Simulation summary

orthorhombic SiS2 (Ibam), P substituting for S, 1 in 24 by PBE+D3(BJ) -> cell spin magnetic moment 1 μ_B, largest atomic spin magnetic moment 0.313 μ_B